Calculated properties

1. La2GaTe (space group Cmcm, #63): DFT-LDA cell volume per atom 30 Å³/atom
2. YGe3 (space group Cmcm, #63): HSE cell volume per atom 21 Å³/atom